Computed values

PBEsol run on Gd3SnO (C222), In substituting for Sn, 1 in 6 finished: density of states within about 0.4 eV of the Fermi level = 1.344 states/eV per atom, net spin moment of the cell = 0.091 μB, largest spin moment on one atom = 6.913 μB, spin polarisation near the Fermi level = -0.19 %